wurtzite GaN alloyed with Nd at 16.7% of the cation sites, stress-free, one quasi-random Ga40Nd8N48 cell by LDA (remark: the same calculation in HSE06 missed its lab check; 4f levels left out) -> computed energy gap (counting any defect levels) 1.7 eV
wurtzite GaN alloyed with Sc at 33.3% of the cation sites, (0001) film at -1% biaxial strain, one quasi-random Ga32Sc16N48 cell, uniform polarization reversal through the layered hexagonal structure by HSE06 on r2SCAN+rVV10 geometries -> computed energy gap (at the transition state) 3.4 eV
wurtzite Al0.75Sc0.25N alloyed with Gd at 2.08% of the cation sites, stress-free, one quasi-random Al35Sc12GdN48 cell by HSE06 on r2SCAN+rVV10 geometries (remark: this method missed its lab check; 4f levels left out) -> computed energy gap (counting any defect levels) 4.8 eV
tetragonal P42/nmc ZrO2 with Ge and Ti substituting 3.12% and 3.12% of the cations, respectively, stress-free, one quasi-random Zr30GeTiO64 cell by LDA (remark: not checked against measurements) -> computed energy gap (counting any defect levels) 3.3 eV
rock salt AlN with Zn on 25% of the cation sites and Si on 25% of the cation sites, stress-free, one quasi-random Al24Zn12Si12N48 cell by LDA (remark: the same calculation in HSE06 missed its lab check) -> computed energy gap (counting any defect levels) 2.3 eV
hexagonal wurtzite Al0.75Sc0.25N with a cation-site Be fraction of 4.17% and an anion-site O fraction of 4.17%, stress-free, one quasi-random Al34Sc12Be2N46O2 cell by HSE06 on r2SCAN+rVV10 geometries (remark: this method missed its lab check) -> computed energy gap (counting any defect levels) 4.8 eV
t-phase Hf0.5Zr0.5O2 (P42/nmc) with 6.25% Sc (cation-site basis) and 1.56% compensating O vacancies (O-site basis), clamped to the polar phase's (111) plane at -2% biaxial strain, in its own lowest orientation, one quasi-random Hf15Zr15Sc2O63 cell by PBEsol (remark: not checked against measurements; the tetragonal cell is distorted, and is tetragonal only on average) -> computed energy gap (counting any defect levels) 3.9 eV
Y-doped, O-deficient Pca2_1 ZrO2 with Y on 6.25% of cation sites and O vacancies on 1.56% (charge-compensating) plus 3.12% (uncompensated) of the O sites, stress-free, one quasi-random Zr30Y2O61 cell, uniform polarization reversal through the tetragonal structure by HSE06 on r2SCAN+rVV10 geometries -> computed energy gap (at the transition state) 1.6 eV
t-phase ZrO2 (P42/nmc) with 6.25% Y (cation-site basis) and 1.56% compensating O vacancies (O-site basis), clamped to the polar phase's (001) plane at +1% biaxial strain, in its own lowest orientation, one quasi-random Zr30Y2O63 cell by LDA (remark: not checked against measurements) -> computed energy gap (counting any defect levels) 4.0 eV
Hf0.5Zr0.5O2 (Pca2₁) doped with C at 3.12% of the cation sublattice, stress-free, one quasi-random Zr16Hf15CO64 cell by HSE06 (remark: not checked against measurements) -> computed energy gap (counting any defect levels) 5.4 eV
wurtzite AlN alloyed with Y at 8.33% of the cation sites, (0001) film at -3% biaxial strain, one quasi-random Al44Y4N48 cell by HSE06 on r2SCAN+rVV10 geometries (remark: this method missed its lab check) -> computed energy gap (counting any defect levels) 5.2 eV
perovskite SrTiO3:Ba (3 Ba_Sr per 4 f.u.), lowest arrangement found, (001) film at -1% biaxial strain, space group Pm by DD-PBE0 on r2SCAN+rVV10 geometries (remark: not checked against measurements; functionals give different space groups; for one orientation of the dopants) -> computed energy gap 3.4 eV
zinc-blende-type ZnO alloyed with Li and Sc at cation fractions of 25% and 25%, respectively, stress-free, one quasi-random Zn24Li12Sc12O48 cell by HSE06 on r2SCAN+rVV10 geometries (remark: this method missed its lab check) -> computed energy gap (counting any defect levels) 3.2 eV
4-layer stack of InSe in AbbA BccB CbbC BaaB stacking, sites lettered from the bottom, anions in capitals by HSE06 on r2SCAN+rVV10 geometries (remark: not checked against measurements) -> computed energy gap 1.5 eV
wurtzite-structure GaN containing 8.33 at.% zinc and 8.33 at.% titanium relative to total cations, (0001) film at 0% biaxial strain, one quasi-random Ga40Zn4Ti4N48 cell by r2SCAN (remark: the same calculation in HSE06 missed its lab check) -> computed energy gap (counting any defect levels) 1.9 eV
tetragonal (P42/nmc) ZrO2 with Ta on 12.5% of the cation sites and compensating vacancies on 3.12% of the cation sites, stress-free, one quasi-random Zr27Ta4O64 cell by LDA (remark: not checked against measurements; the tetragonal cell is distorted, and is tetragonal only on average) -> computed energy gap (counting any defect levels) 3.5 eV
Y/Nb co-substituted HfO2 (monoclinic, P21/c) with cation fractions of 6.25% and 6.25%, respectively, clamped to the polar phase's (001) plane at -2% biaxial strain, in its own lowest orientation, one quasi-random Hf28Y2Nb2O64 cell by HSE06 on r2SCAN+rVV10 geometries (remark: not checked against measurements) -> computed energy gap (counting any defect levels) 4.7 eV
Al/Ta co-substituted ZrO2 (monoclinic, P21/c) with cation fractions of 3.12% and 3.12%, respectively, stress-free, one quasi-random Zr30AlTaO64 cell by HSE06 on r2SCAN+rVV10 geometries (remark: not checked against measurements) -> computed energy gap (counting any defect levels) 5.1 eV
SrTiO3 perovskite (1 Y replacing Ti, 1 H interstitial, 4-f.u. cell), lowest arrangement found, stress-free, space group P1 by DD-PBE0 on r2SCAN+rVV10 geometries (remark: not checked against measurements) -> computed energy gap 3.8 eV
held-flat layered hexagonal GaN with 6.25% O substituting on the anion sublattice and 2.08% charge-compensating vacancies on the cation sublattice, stress-free, Ga47N45O3 cell by HSE06 on r2SCAN+rVV10 geometries (remark: this method missed its lab check) -> computed energy gap (counting any defect levels) 2.8 eV
wurtzite-structure AlN containing 8.33 at.% zinc and 8.33 at.% silicon relative to total cations, (0001) film at -2% biaxial strain, one quasi-random Al40Zn4Si4N48 cell by HSE06 on r2SCAN+rVV10 geometries (remark: this method missed its lab check) -> computed energy gap (counting any defect levels) 4.8 eV
ferroelectric orthorhombic phase of ZrO2 with 12.5% Ge on cation sites, the dopants filling neighbouring cation layers perpendicular to [100] one after another, stress-free, Zr28Ge4O64 cell, uniform polarization reversal with oxygen crossing the cation planes, through Pbcm by HSE06 on r2SCAN+rVV10 geometries -> computed energy gap (at the transition state) 4.6 eV
wurtzite AlN alloyed with Lu at 8.33% of the cation sites, stress-free, one quasi-random Al44Lu4N48 cell by LDA (remark: the same calculation in HSE06 missed its lab check) -> computed energy gap (counting any defect levels) 4.0 eV
Ge-doped orthorhombic Pbcn HfO2 with 25% of cation sites doped, stress-free, one quasi-random Hf24Ge8O64 cell by r2SCAN (remark: not checked against measurements) -> computed energy gap (counting any defect levels) 4.2 eV